Simulation summary

We ran PBEsol on orthorhombic TiSi2C3 (Imm2, #44) and found that its mean electron mass is 0.37 electron masses.
We ran PBEsol on monoclinic Ca4HfPtO8 (calcium hafnium platinum oxide) (P2/m, #10) and found that its mean electron mass is 1.31 electron masses.
When a sheet of Ga2TeSe (C2/m) (2 layers) is calculated with MS0, the mean electron mass is 0.25 electron masses.
When monoclinic ZnCdSiF8 (Cm, #8) is calculated with r2SCAN, the mean electron mass is 0.49 electron masses.
When trigonal BaCa2MgSn2O8 (P-3, #147) is calculated with optPBE-vdW, the mean electron mass is 0.40 electron masses.
When monoclinic Ba2Cu2O3 (barium copper oxide) (C2/m, #12) is calculated with SG4, the mean electron mass is 0.85 electron masses.
We ran r2SCAN on Ac4Se2TeSH4 (C2/m) and found that its mean electron mass is 0.35 electron masses.
When tetragonal ordered MgSe0.5Te0.5 (P4/mmm, #123) is calculated with LDA, the mean electron mass is 0.23 electron masses.
When monoclinic CoAsP (P21/c, #14) is calculated with PBEsol (remark: doubtful), the mean electron mass is 0.48 electron masses.
We ran MS2 on NbCoPb (F-43m) and found that its mean electron mass is 1.14 electron masses.
When CsAgSnCl6 (P312) is calculated with r2SCAN, the mean electron mass is 1.24 electron masses.
When monoclinic CdBe2Se3 (cadmium beryllium selenide) (Cc, #9) is calculated with r2SCAN, the mean electron mass is 0.22 electron masses.
When MgCuInTe3 (Cm) is calculated with PBEsol, the mean electron mass is 0.07 electron masses.
We ran r²SCAN+rVV10 on rhombohedral ordered Hg0.2Zn0.8S0.2Te0.8 (R3m, #160) (remark: doubtful: the gap is so narrow that the bands may be inverted) and found that its mean electron mass is 0.07 electron masses.
We ran OFR2 on orthorhombic Ca2BiPO6 (Cmc21, #36) and found that its mean electron mass is 0.91 electron masses.
When tetragonal Cs2AuMnBr6 (cesium gold manganese bromide) (I4/mmm, #139) is calculated with HISS, the mean electron mass is 0.38 electron masses.
When rhombohedral ordered AlP0.2As0.2Sb0.6 (R3m, #160) is calculated with mTASK, the mean electron mass is 0.35 electron masses.
We ran EV93 on CsRbAuP (Ama2) and found that its mean electron mass is 0.49 electron masses.
We ran LDA on KHI2 (I4/mcm) and found that its mean electron mass is 0.81 electron masses.
When orthorhombic ZrSnS4 (zirconium tin sulfide) (Pmn21, #31) is calculated with HSE06, the mean electron mass is 0.47 electron masses.
We ran PBEsol on Rb2Li2Zn2Te3S (C2) (remark: doubtful: it relaxed to a cell whose proportions differ from the given one's by over 8%) and found that its mean electron mass is 0.19 electron masses.
We ran GAM on monoclinic ordered Sc0.5Al0.25In0.25N (Pm, #6) and found that its mean electron mass is 0.36 electron masses.
We ran HSE06 on BaAu2SnSeS3 (P1) and found that its mean electron mass is 0.38 electron masses.
When CaCu2GeSe4 (I-42m) is calculated with r2SCAN, the mean electron mass is 0.18 electron masses.